vacancy on a W site near the interface of amorphous HfO$_{2}$ on monolayer WS$_{2}$, 3.1 Å into monolayer WS$_{2}$ from interface 2, site bonded to 6 S
functional: TASK
remark: one site in one model; the carrier is trapped on other atoms nearby; the same calculation in HSE06 missed its lab check
CTL (-1/-2) referenced to the VBM of single-layer WS$_{2}$: 1.32 eV